| Compound | Symmetry | System | Functional | Remark | Result |
|---|---|---|---|---|---|
| magnesium pyrovanadate | C2/m | neutral v_O (4-fold site), 33-site supercell, all Δμ = 0 relative to the elemental phases | HSE06 | - | E_form 3.4 eV |
| (1 1 0) CoHfRuSc surface | P4mm | d_slab = 6.7 Å | PBEsol | - | net spin moment 0.0 Bohr magnetons per atom |
| LaNiS3Sc | P2_1/m | P_S (4-fold site), sublattice concentration 1/12 | LDA | - | computed energy of the lowest unoccupied state relative to the highest occupied state 0.000 eV |
| (0 0 1) Bi2SeTe2 surface | P2_1/m | d_slab = 11.9 Å | SG4 | doubtful: it includes the strain energy of another functional's geometry | E_surf 0.4 J/m^2 |
| zirconium germanate | I4_1/a | Cu_Ge, sublattice concentration 1/4 | MS-PBEl | - | net spin magnetisation per cell 1 μB; maximum atom-resolved spin moment 0.381 μB |
| CrMoW | P3m1 | - | TASK | - | DOS near EF (about ±0.2 eV) 0.495 states/eV per atom |
| Al2As5GaIn2 | C2/m | - | v2-sregTM | - | DOS near EF (about ±0.4 eV) 0.444 states/eV per atom |
| ilmenite cadmium metastannate | R-3 | S_O, sublattice concentration 1/24 | HSE06 | doubtful: it includes the strain energy of another functional's geometry | energy of substitution 2.6 eV |
| GeScTe3 | - | Se_Te (next to 3 Ge and 3 Sc) in a sheet, sublattice concentration 1/12 | N12 | - | DOS near EF (about ±0.4 eV) 0.463 states/eV per atom |
| AlGeTe3 | P-31m | two-dimensional crystal, 1L | HISS | - | electron effective mass 0.54 m_0 |
| Pb6S7SeSn2 | Pmmm | Cu_Sn, sublattice concentration 1/4 | r²SCAN | doubtful: the cell's symmetry or starting geometry may have kept it from a lower structure | energy of substitution 1.3 eV |
| AuSiY | P-62m | - | PET-OMat-S (machine-learned potential) | - | C44 54.28 GPa; νH 0.311; longitudinal acoustic velocity (polycrystalline average) 4.182 km s⁻¹; aggregate shear-wave velocity VS 2.189 km s⁻¹; ΘD (elastic) 269.4 K |